Calculated properties

compound & case & theory & remark & quadrupole coupling constant C_Q of ¹¹⁵In [MHz] & electric field gradient asymmetry parameter \\
\hline
amorphous InGaZnO4 of low density (5.53 g/cm³) & In atom (bonded to 6 O; 3.83 Å from the defect) at interstitial H (charge -1; as H on metal; nearest metals Zn at 1.6 Å, Ga at 2.0 Å, Zn at 3.0 Å, Zn at 3.1 Å and In at 3.2 Å) & r²SCAN & such values missed their lab check, which had only other elements; a learned potential made the glass; usually not the lowest form at this charge & -211 & 0.84 \\